Calculations on the (100) face of intermetallic ZrAg2 (I4/mmm) (7.0 Å film) with PET-OMAD-S (machine-learned potential) yield a surface energy per unit area of 1.78 J m-2.
With DFT-PBEsol, we obtain for the (100) face of intermetallic MgY4In3 (I4/mmm) (5.2 Å film) a surface energy per unit area of 1.10 J m-2.
Calculations on the (110) face of ordered Hg0.5Zn0.5Se (I-42d) (10.4 Å film) with MACE-MPA-0 (machine-learned potential) yield a surface energy per unit area of 0.21 J m-2.
With WC, we obtain for the (110) face of ordered AlP0.5As0.5 (I-42d) (9.8 Å film) (remark: doubtful: it includes the strain energy of another functional's geometry) a surface energy per unit area of 0.90 J m-2.
With MACE-MPA-0 (machine-learned potential), we obtain for the (010) face of Pb3SnS4 (lead tin sulfide) (C2/m) (10.4 Å film) a surface energy per unit area of 0.34 J m-2.
Calculations on the (0001) face of intermetallic WNi3 (P63/mmc) (4.2 Å film) with DFT-r2SCAN yield a surface energy per unit area of 2.31 J m-2.
Calculations on the (010) face of CdHg2S2Se (Cmc21) (3.6 Å film) with PET-MAD-S 1.6 (machine-learned potential) yield a surface energy per unit area of 0.22 J m-2.
Calculations on the (001) face of intermetallic Ag4Al3 (C2/m) (13.0 Å film) with DFT-r2SCAN yield a surface energy per unit area of 0.93 J m-2.